PbGe(1 1 0) surface (F-43m, #216), 6.8 Å thick film by PBE → density of states within about 0.2 eV of the Fermi level 0.429 states/eV per atom
FeCo2Ni4 (R-3m, #166) by MACE-MPA-0 (machine-learned potential) → formation energy 0.02 eV/atom
lithium aluminide (I4_1/amd, #141), at a (001) biaxial strain of -0.75% by PBEsol → lattice constant a 4.436 Å, lattice constant c 6.387 Å
NbMo(1 0 0) surface (Cmmm, #65), 4.8 Å thick film by PBEsol → surface energy 3.25 J/m2
Na3Ag2Cl5 (Immm, #71) by PET-OMat-S (machine-learned potential) → formation energy -1.40 eV/atom
Hf3NbN4 (Pm-3m) by PBEsol → volume 11.2 Å³/atom
Pb3Sn2S5 (C2/m), (010) surface, 8.8 Å film by r2SCAN → surface energy 0.29 J/m2
LaSc2BiO6 (Pmm2, #25) by PBEsol (remark: doubtful) → electron effective mass 1.13 m_e